Simulation summary

Within DFT (r2SCAN), Mn2BaN2 [No. 71] is found to have a modulus of rigidity (G) of 50 GPa and a modulus of elasticity of 126 GPa.

Within DFT-PBEsol, CoLuC [No. 14] is found to have a V/N of 13 Å^3/atom.

SnMgAg2Te4 [No. 121] was studied in r²SCAN+rVV10, where its E_form equals -0.3 eV atom⁻¹.

Within DFT (r2SCAN), WRu2O6 (1 1 0) [No. 113] is found to have an E_surf of 1.5 J m-2.